Simulation summary

Calculations on a Fe substitutional on Zr in monoclinic ZrO2 (charge -1, spin 5/2, about C1 symmetry, nucleus: O with 3 Zr at 2.13 to 2.24 Å and 1 Fe at 2.17 Å, 2.17 Å from the atom with the most spin) with DFT-HSE06 yield an integrated p spin density inside the atomic PAW sphere of 0.061 electrons.
With ωB97M-V/SMD//B3LYP-D4, we obtain for the aqueous cleavage of the Si-O bond of Si(OH)3-OSiH3 (a cluster model of SiO2) by NH3 (3 further explicit waters, etchant at 1 mol/L, associative path) (remark: this method missed its lab check) a G_rel of the reactant complex (RC) at 25 °C, with the infinitely separated reactants set to zero of 25.0 kJ mol⁻¹, a G(TS1) − G(separated reactants) for Si–N formation at 25 °C of 50.7 kJ mol⁻¹, a free energy ΔG of the reaction intermediate referenced to infinitely separated reactants (adduct, 25 °C) of 40.2 kJ mol⁻¹, a Gibbs free energy change ΔG on going from the separated reactants to the second TS (Si–O scission) at 25 °C of 114.7 kJ mol⁻¹ and a ΔG_PC relative to isolated reactants (T = 25 °C) of 79.9 kJ mol⁻¹.
Calculations on the gas-phase reaction Si(CH3)2(N(CH3)2)2 + Si(OCH3)(OSiH3)3 → Si(CH3)2(N(CH3)2)(OSi(OSiH3)3) + N(CH3)3 (second reactant: a molecular model of a methoxy group; surface modeled: silica) with transition-state theory with Eckart tunneling on PW6B95-D3(BJ)//ωB97X-D3(BJ) (remark: not checked against measurements) yield a log₁₀ of the second-order rate constant (cm³ molecule⁻¹ s⁻¹) in the infinite-pressure limit at 100 °C of -54.5, a log₁₀ of the second-order rate constant (cm³ molecule⁻¹ s⁻¹) in the infinite-pressure limit at 200 °C of -46.8, a log₁₀ of the second-order rate constant (cm³ molecule⁻¹ s⁻¹) in the infinite-pressure limit at 300 °C of -41.7 and a log₁₀ of the second-order rate constant (cm³ molecule⁻¹ s⁻¹) in the infinite-pressure limit at 400 °C of -38.1.
Calculations on the initial uptake of tricarbonyl(trimethylenemethane)ruthenium with no inhibitor on bare Ru(0001) versus amorphous Si3N4 with 4.3 F and 4.3 NH per nm² (precursor pressure of 10 Pa) with transition-state theory on rev-vdW-DF2//r2SCAN+rVV10 (no better than guessing on published processes) (remark: this method missed its lab check on sticking probabilities; first steps on ideal surfaces, not a film's selectivity; one patch of a glass that a learned potential made; the slab has a lower form; this approach missed its lab check on selectivity; uptake on Ru(0001) may be too high; uptake on fluorinated Si3N4 may be too low) yield a log10 of the uptake rate on Ru(0001) over that on fluorinated Si3N4 (150 °C) of 15.9.
With LC-ωPBE-D3(BJ)/SMD//B3LYP-D4 with no outer waters and a literature proton hydration energy, we obtain for the aqueous equilibrium [Cu(C2O4)(H2O)4] ⇌ [Cu(C2O4)(OH)(H2O)2]⁻ + H2O + H⁺ (ligand, in any protonation state: oxalate) (remark: the same calculation in ωB97M-V/SMD missed its lab check; the method's mean absolute error on like measurements is 4.1 log units) a negative base-10 logarithm of the acid dissociation constant at 25 °C of 8.6.
Calculations on a H–B defect pair (H_{i}–B_{Si}) in sinoite (Si2N2O) (charge -1, spin 1/2, about C1 symmetry, nucleus: Si with 1 O at 1.64 Å and 3 N at 1.71 to 1.74 Å, 2.82 Å from the atom with the most spin) with PBEsol on HSE06 geometries (remark: this charge is never the stable one) yield a Voronoi atomic spin population ρ of 0.000 electrons.
With r2SCAN with a full core hole, we obtain for an O atom (neighbours Ga at 1.88 Å (which has 5 O), Zn at 1.97 Å (4 O), Zn at 2.12 Å (4 O), Zn at 2.13 Å (4 O)) in amorphous InGaZnO4 quenched at 3 K/ps (defect-free quenched configuration #1, spectral broadening 1 eV, measured ZnO peak used as the energy calibration standard) (remark: such values missed their lab check; a learned potential made the glass) an oxygen K-edge photoabsorption onset (defined by σ reaching 0.25 Mb) of 532.43 eV, a centre of gravity of the oxygen K-edge X-ray absorption spectrum over 528–548 eV of 538.50 eV, a location of the 1st of 3 maxima in the O K-edge absorption cross-section of 534.3 eV, an E_peak (O K-edge XAS, 2nd of 3 peaks) of 537.7 eV and an energy position of peak 3 of 3 in the O K-edge absorption spectrum of 543.4 eV.
With scalar-relativistic ωB97M-V, we obtain for the He + Zr system (two neutral atoms in free space) (lowest electronic state found, relative to the separated-atom limit) (remark: not checked against measurements) a potential energy of interaction with the atoms 2.2 Å apart of 0.341 eV and a potential energy of interaction with the atoms 2.4 Å apart of 0.282 eV.
With harmonic transition-state theory on optB88-vdW//rev-vdW-DF2, we obtain for the reaction Al(C2H5)(CH3O)* → Al(CH3O)* + C2H5* on Al-terminated Al3Ta(110) (remark: the same calculation in rev-vdW-DF2 missed its lab check on barriers) a log10 of the forward rate constant in s⁻¹ at 200 °C of 1.6, a log10 of the forward rate constant in s⁻¹ at 300 °C of 3.4, a log10 of the forward rate constant in s⁻¹ at 400 °C of 4.7 and a log10 of the reverse reaction rate per site in s⁻¹ at unit coverages and 300 °C of 10.8.
With r2SCAN + T-matrix and Boltzmann transport, we obtain for a Zn substitutional on Si in zinc blende Ge0.5Si0.5 in F-43m, no. 216 (ordered structure, -2 charge state, electron-phonon scattering neglected) (remark: this method missed its lab check on dopants that give free carriers; the real, disordered material conducts heat much less well) a concentration of defects at which the phonon thermal conductivity at 300 K falls by 10% of 4.3e+18 per cm³ and a concentration of defects at which the phonon thermal conductivity at 300 K falls by 50% of 7.9e+19 per cm³.
With r2SCAN+rVV10, we obtain for SiMe3(NMe2) adsorbed on Co(0001), with a full layer of H in fcc hollows (1.19 intact molecules per nm²) a Bader net charge on the adsorbed molecule or its fragments of 0.01 e, a work function change upon adsorption of -0.42 eV and an absolute value of the Hirshfeld magnetic moment on the adsorbate of 0.01 Bohr magnetons.
With ωB97M-V/C-PCM//B3LYP-D4, we obtain for the acidic hydrolysis of the SiC or SiCO cluster model Si(OH)2F-CH2SiH3 at its Si–C bond by H3O⁺ in the aqueous phase (1 M etchant, +3 explicit H2O, direct reaction, no adduct formed) (remark: this method missed its lab check; the change with temperature is unreliable; probably too high, as the hydronium must stay beside the bond) a log10 k (Eyring, per bond, k in s⁻¹, 80 °C, 1 M etchant) of -13.9 and a log10 k (Eyring, per bond, k in s⁻¹, 160 °C, 1 M etchant) of -10.8.